Formula; System; Functional; Remark; Arithmetic mean of the Cl-C ICOHP over added Cl atoms bonded to 1 C [eV]; Mean Cl-C bond order (ICOBI) for added Cl bonded to 1 C
Cl adsorbed on clean diamond C(100)-2×1 with unbuckled dimers, 2.0 atoms/nm²; 1.01 nm² cell; r²SCAN+rVV10; "from a provisional projection; r2SCAN+rVV10's magnetism here may be an artefact"; -8.59; 0.98